Simulation summary

Crystal & Functional & Remark & Result & expt. \\
\hline
TiAl(101) [P4/mmm]/MgTi$_2$O$_5$(001) [Cmcm] contact & r²SCAN+rVV10 with HSE06 band edges & this method failed a lab check: a barrier's change between two metals on one substrate & electron barrier height 0.533 eV; hole barrier height 3.92 eV & - \\
Ti$_2$AlN(0001) [P6$_3$/mmc]/K$_2$SO$_4$(001) [Pnma] contact, coincidence cell 2 & r²SCAN+rVV10 with HSE06 band edges & this method failed a lab check: a barrier's change between two metals on one substrate & electron barrier height 1.76 eV; hole barrier height 5.83 eV & - \\
C(0001) [P6$_3$/mmc]/Si$_3$N$_4$(10$\bar{1}$0) [P6$_3$/m] contact & r²SCAN+rVV10 with HSE06 band edges & this method failed a lab check: a barrier's change between two metals on one substrate & electron barrier height 3.49 eV; hole barrier height 2.31 eV & the interface of C with Si3N4: valence band offset = 2.7 eV (C's edge is the higher, film, C is epitaxial graphene on 6H-SiC, XPS) \\
P42/mnm CrO2(110) on R-3m B6As(10-11) & r²SCAN+rVV10 with HSE06 band edges & this method failed a lab check: a barrier's change between two metals on one substrate & electron barrier height 1.92 eV; hole barrier height 1.47 eV & - \\
NbSe$_2$(0001) [P6$_3$/mmc]/LiC(011) [Immm] contact, coincidence cell 3 & r²SCAN+rVV10 with HSE06 band edges & this method failed a lab check: a barrier's change between two metals on one substrate & electron barrier height 3.69 eV; hole barrier height 0.953 eV & - \\
Er3Si5 on Si(001), with segregated P & r²SCAN with HSE06 band edges & this method failed a lab check: a barrier's change on adding atoms; 4f levels left out & electron barrier height 0.201 eV; hole barrier height 0.918 eV & - \\
Nb(110) [Im$\bar{3}$m]/GaAs(110) [F$\bar{4}$3m] contact & r²SCAN+rVV10 with HSE06 band edges & this method failed a lab check: a barrier's change between two metals on one substrate & electron barrier height 0.615 eV; hole barrier height 0.691 eV & Nb on GaAs: Schottky barrier for electrons = 0.77 eV (film, 1e+16 carriers per cm³, MOCVD-grown GaAs, metal deposited in UHV, I-V) \\
PtIn$_2$(110) [Fm$\bar{3}$m]/Ba$_2$ZnN$_2$(110) [I4/mmm] contact & r²SCAN+rVV10 with HSE06 band edges & this method failed a lab check: a barrier's change between two metals on one substrate & electron barrier height 0.0752 eV; hole barrier height 1.11 eV & - \\
Cd contact on BP(110) & r²SCAN with HSE06 band edges & this method failed a lab check: a barrier's change between two contacts on one III–V crystal; this method failed a lab check: a barrier's change between two nitrides or other such compounds on Si or Ge & electron barrier height 1.30 eV; hole barrier height 0.647 eV & - \\
NbP(103) [I4$_1$md]/Sb$_2$S$_3$(101) [Pnma] contact & r²SCAN+rVV10 with HSE06 band edges & this method failed a lab check: a barrier's change between two metals on one substrate & electron barrier height 0.534 eV; hole barrier height 1.25 eV & - \\
Zn(0001) bonded to B-type pentoxide-structured Ta$_2$O$_5$(110) & r²SCAN+rVV10 with HSE06 band edges & - & electron barrier height 1.54 eV & - \\
1L SnO/NiSi$_2$(111) interface & r²SCAN+rVV10 with HSE06 band edges & this method failed a lab check: a barrier's change between two contacts, against spectra & electron barrier height 1.64 eV; hole barrier height 2.35 eV & - \\
Fm-3m Cu(111) on P-31m CaSb2O6(11-20) & r²SCAN+rVV10 with HSE06 band edges & this method failed a lab check: a barrier's change between two metals on one substrate & electron barrier height 1.42 eV; hole barrier height 3.39 eV & - \\
Pd(111) bonded to fluorite-structured SrF$_2$(110) & r²SCAN+rVV10 with HSE06 band edges & - & electron barrier height 4.85 eV & - \\
Mo(100) [Im$\bar{3}$m]/CuFeO$_2$(01$\bar{1}$2) [R$\bar{3}$m] contact & r²SCAN+rVV10 with HSE06 band edges & this method failed a lab check: a barrier's change between two metals on one substrate & electron barrier height 0.714 eV; hole barrier height 1.00 eV & - \\
NdPt$_2$(110) [Fd$\bar{3}$m]/YScO$_3$(100) [Pnma] contact & r²SCAN+rVV10 with HSE06 band edges & this method failed a lab check: a barrier's change between two metals on one substrate; 4f levels left out & electron barrier height 2.70 eV; hole barrier height 3.60 eV & - \\